Computed values

| Crystal | System | Method | Remark | Core-level C 1s binding-energy shift (relative to C bonded to 2 H, N and C in gaseous Hf(NEt2)4, a mean over 8 such atoms) [eV] | Initial-state part of the C 1s shift (relative to C bonded to 2 H, N and C in gaseous Hf(NEt2)4, a mean over 8 such atoms) [eV] | Final-state (screening) part of the C 1s shift (relative to C bonded to 2 H, N and C in gaseous Hf(NEt2)4, a mean over 8 such atoms) [eV] |
|---|---|---|---|---|---|---|
| hydroxylated monoclinic HfO2(-111) surface (2.3 terminal OH/nm², 2.3 bridging OH/nm²) | C atom (bonded to 2 H, N and C; one of 8 alike) of intact adsorbed Hf(NEt2)4, at a coverage of 0.57/nm² | r²SCAN ΔSCF on r²SCAN+rVV10 geometries | not checked against measurements; at best metastable, as a reacted form is lower | -0.45 | 0.42 | -0.87 |